Computed values

Formula	Symmetry	Functional	Binding energy Eb of the lowest-energy direct exciton [eV]	Lowest dipole-allowed exciton energy [eV]	589 nm refractive index with excitonic contributions included
KC	Immm	HSE06+BSE	1.736	3.772	1.751
SrSbAsO6	P312	HSE06+BSE	0.725	4.535	1.926